DFT results

Ga4P2AsSb (R3m)
functional: PBE
lowest Γ-point phonon frequency excluding acoustic modes (imaginary reported as negative): 42.25 cm^-1

trigonal CrVBi$_2$ (P-3m1)
functional: PET-OMat-S (machine-learned potential)
lowest Γ-point phonon frequency excluding acoustic modes (imaginary reported as negative): 92.56 cm^-1

rhombohedral K$_3$SI (R3)
functional: PET-MAD-S 1.6 (machine-learned potential)
lowest Γ-point phonon frequency excluding acoustic modes (imaginary reported as negative): 42.22 cm^-1

trigonal tellurium, under uniaxial strain of +2.4% in the [1-100] direction, other dimensions fixed
functional: PBEsol
lowest Γ-point phonon frequency excluding acoustic modes (imaginary reported as negative): 79.49 cm^-1

orthorhombic ScPb$_2$TaO$_6$ (Amm2)
functional: PBEsol
lowest Γ-point phonon frequency excluding acoustic modes (imaginary reported as negative): 44.56 cm^-1
mean clamped-ion dielectric constant: 6.248
directionally averaged long-wavelength refractive index: 2.500
lab value: ScPb2TaO6 (perovskite): refractive index = 2.589 (single crystal, at 457 nm, prism critical angle)

α-hafnium nitride bromide, at 6 GPa
functional: PBE+D3(BJ)
lowest Γ-point phonon frequency excluding acoustic modes (imaginary reported as negative): 51.19 cm^-1
mean clamped-ion dielectric constant: 6.088

zirconium disulphide, free-standing 2D crystal
functional: PBEsol
lowest Γ-point phonon frequency excluding acoustic modes (imaginary reported as negative): 158.6 cm^-1

MgAg2 (Fd-3m), on the lattice of MgCu2
functional: r2SCAN
lowest Γ-point phonon frequency excluding acoustic modes (imaginary reported as negative): -103.2 cm^-1